DFT results

Task: estimate the PBEsol result for Fe2Th (Fd-3m).
Answer: phonon-limited resistivity along the most conductive direction at 300 K 54.19 uOhm cm, mean current spin polarization ⟨P⟩ (e-ph scattering only) 44 %, abs(mean current spin polarization), e–ph scattering only 44 % and max. current spin polarization P_max over all directions (e–ph scattering only) 44 %

Q: What does a calculation of effective masses (r2SCAN on HSE06's structure, without spin-orbit coupling) give for Be2SbN3 (Cmc21)?
A: The direction-averaged hole mass is 1.04 mₑ, the electron effective mass for density of states calculations is 0.33 mₑ, the effective electron mass mn* in the direction of lowest mass is 0.34 mₑ, the heaviest principal electron mass is 0.36 mₑ, the energy of the next band above the CBM at the same k-point, relative to the CBM is 1.47 eV and the density of states effective mass of holes mdh is 1.26 mₑ.

Q: What does r2SCAN+D4 give for ZnBiAsBr2 (Pm)?
A: The density is 5.29 g/cm³ and the energy relative to competing phases is 68 meV atom⁻¹.

Task: estimate the optB86b-vdW result for LiGeI3 (R-3).
Answer: mean atomic volume 32.6 A^3/atom

Q: What does vdW-DF-cx give for Ga4Se3S (P3m1)?
A: The magnetization M is 0.00 Bohr magnetons per atom.

Task: estimate the r2SCAN result for Pd2YbGe2 (I4/mmm).
Answer: r2SCAN plasma frequency 4.69 eV, ρ(300 K) for 8 nm × 8 nm wire from r2SCAN 31.7 uOhm cm, resistivity due to phonon scattering at 77 K, calculated with Ziman's formula 5.65 uOhm cm, temperature coefficient of the phonon-limited resistivity at 300 K in r2SCAN 0.35 % per K, Drude momentum relaxation time at T = 300 K calculated with r²SCAN 8.1 fs and maximum-to-minimum directional resistivity ratio from the r²SCAN functional 1.49

Task: estimate the r2SCAN result for K3Na(SO4)2 (P-3m1).
Answer: electronic part of the relative permittivity (εel) 2.28

Task: estimate the r2SCAN result for Li2NBr (C2/m).
Answer: mean atomic volume 17.2 A^3/atom

Q: What does PBEsol give for Fe2LuSi2 (I4/mmm) (remark: the magnetic order is undecided)?
A: The largest atomic magnetic moment is 0.29 μ_B, the Js is 0.00 T, the abs(P(EF)) is 0.0 % and the energy by which FM order is favored over the best competing order is -1 meV per magnetic atom.

Q: What does r2SCAN+rVV10 with independent particles and HSE06's gap, where absorption reaches 1 per μm give for CuLiCO3 (Cmcm) (remark: 1.02 eV above the gap)?
A: The threshold energy hν for an absorption coefficient of 1 per micron is 3.73 eV.

Q: What does HSE06 give for BeLiF3 (R-3)?
A: The theoretical band gap Eg is 10.05 eV.

Task: estimate the r2SCAN+rVV10 result for Bi2Pt2ScBa (P3m1).
Answer: mean atomic volume 27.0 A^3/atom

Task: estimate the r2SCAN+rVV10 result for Be2LiF5 (C2).
Answer: min. optical phonon freq. 107 1/cm, highest Γ-point phonon frequency including LO–TO splitting 1094 1/cm, total hyperbolic bandwidth 584 1/cm and ω_min of the polar optical modes 107 1/cm

Q: What does r2SCAN give for CaB2C2 (I4/mcm)?
A: The density is 2.70 g/cm³, the energy relative to competing phases is -71 meV atom⁻¹ and the atomization energy per atom is 6.37 eV per atom.

Task: estimate the r2SCAN result for Ni2LuCaP2 (P63/mmc).
Answer: magnetization M 0.00 Bohr magnetons per atom

Task: estimate the HSE06 result for Cs2Se (Fdd2).
Answer: theoretical band gap Eg 2.81 eV

Task: estimate the r2SCAN result for ZrTiGeH (I4/mmm).
Answer: density 6.36 g/cm³, energy relative to competing phases 87 meV atom⁻¹, atomization energy per atom 4.83 eV per atom and DOS at the Fermi level 0.38 per eV per atom

Q: What does HSE06 give for SnCaTeO6 (P312)?
A: The E_f is -1.79 eV per atom.

Task: estimate the Boltzmann equation in PET-MAD, on a structure that the potential relaxed and DFT didn't result for CdMgTe2O6 (P21/c) (temperature: 300).
Answer: MLIP-BTE fraction of phonon thermal conductivity arising from intermode tunneling at 300 K 11 %, 4ph share of the total scattering rate of heat-carrying phonons at 300 K (phonon BTE with an ML potential) 4 % and phonon MFP at 50% of cumulative κL at 300 K from the Boltzmann transport equation with an MLIP 22.4 nm

Task: estimate the r2SCAN+rVV10, from the optical spectrum result for LuBiTe (P4/nmm).
Answer: ωp,intra 4.76 eV

Q: What does r2SCAN+rVV10 give for PaCs2Cl6 (Fm-3m) (remark: the magnetic order is undecided)?
A: The largest atomic magnetic moment is 0.92 μ_B, the Js is 0.04 T and the energy by which FM order is favored over the best competing order is 0.0 meV per magnetic atom.

Task: estimate the r2SCAN, of the electrons alone, at long wavelengths result for MgNaBN2 (I-4m2).
Answer: n 1.808 and birefringence 0.234

Task: estimate the r2SCAN result for Ir7Rh2C (R3m).
Answer: mean atomic volume 13.3 A^3/atom

Q: What does r2SCAN+rVV10 give for MgSiF6 (Imma)?
A: The magnetization M is 0.00 Bohr magnetons per atom.